[GGA-PBEsol] N2 Si1 Zn1 (P3m1), (11-20)-oriented surface, 7.7 Å film: electron affinity = 4.12 eV